HSE run on Mg2PtO4 (space group P4122) finished: calculated Eg = 3.71 eV
HSE run on tetragonal WNa5SbSe2S6 (space group I-4, no. 82) finished: calculated Eg = 2.52 eV
HSE run on MgPH (space group Ama2) finished: calculated Eg = 2.87 eV
DD-r2SCANH with spin-orbit coupling run on tetragonal Zn5S3F4 (space group P-4m2, no. 115) finished: calculated Eg = 5.22 eV
HSE run on Si4O7S2 (space group C2/c) finished: calculated Eg = 3.18 eV
HSE run on rhombohedral AlGeTe (space group R-3m, no. 166) finished: calculated Eg = 1.26 eV
HSE run on tetragonal Al7Ir9Cs2Sb2 (space group P4/nmm, no. 129) finished: calculated Eg = 0.00 eV
HSE run on orthorhombic Ta2Ag3Cs6SbTe12 (space group Fddd, no. 70) finished: calculated Eg = 0.67 eV
HSE run on trigonal Ga2AgLiO4 (space group P-3m1, no. 164) finished: calculated Eg = 2.98 eV
HSEsol run on triclinic V7TiMnAg7O8F32 (space group P1, no. 1) finished: calculated Eg = 2.89 eV
HSE run on tetragonal FeBiF4 (space group P4/nnc, no. 126) finished: calculated Eg = 3.08 eV
HSE run on monoclinic TaCu3Ca2O6 (space group C2/m, no. 12) finished: calculated Eg = 3.32 eV
r2SCAN+rVV10 run on AgC2O2 (space group P21/c) finished: calculated Eg = 1.57 eV
r2SCAN0 run on orthorhombic HgCa7Sr8O16 (space group Fmmm, no. 69) finished: calculated Eg = 4.31 eV
HSE run on monoclinic AgIrS2O8 (space group C2/m, no. 12) finished: calculated Eg = 3.63 eV
r2SCANh run on triclinic Al7GaLa7PbO24 (space group P1, no. 1) finished: calculated Eg = 1.50 eV